Simulation summary

According to r2SCAN, orthorhombic Y3Pd3Ga8 in Immm has a formation energy of -0.78 eV/atom.
According to r2SCAN, orthorhombic La2Ir5B4 in Fmmm has a formation energy of -0.81 eV/atom.